extra hydrogen atom in an interstitial position near the boundary between Al2O3 (amorphous) and MoS2 (monolayer), 0.4 Å from interface 1 on the monolayer MoS2 side, q = +1: bonded to 1 O, q = -1: bonded to 1 S by r2SCAN+rVV10 (remark: one site in one model; one charge is only metastable; includes a wider rearrangement of the stack; its depth differs with its charge; the same calculation in HSE06 missed its lab check) → energy separation from the monolayer MoS2 VBM up to the (+1/0) transition level 3.58 eV
extra oxygen atom in an interstitial position near the boundary between HfO2 (amorphous) and MoS2 (monolayer), 0.2 Å into the monolayer MoS2 from interface 2, bonded to 1 Hf + 1 S at charge 0, bonded to 1 H + 2 Hf at charge -2 by r2SCAN+rVV10 (remark: one site in one model; a metastable level in HSE06; the defect moves or rebonds away from this site; its depth differs with its charge; the same calculation in HSE06 missed its lab check) → energy separation from the monolayer MoS2 VBM up to the (-1/-2) transition level 1.09 eV